First-principles data

| Formula | Case | Functional | Remark | E$_{tot}$ w.r.t. the polar form [meV per 4-atom cell] |
|---|---|---|---|---|
| an SnS-type monolayer of GeSe | at +4% strain along the zigzag axis with the other axis held, in a form that is relaxed from a start with the two planes slid opposite ways, and the metals close together between the chalcogens, on the polar form's lattice | LDA | not checked against measurements; the gap closes, so it's sensitive to the k-mesh | 245.65 |
| SnS-structured monolayer PbSnSeTe with Sn and Te uppermost and Pb and Se lowermost | zigzag polar variant, lattice held at that of the polar form | r²SCAN | not checked against measurements | 8.15 |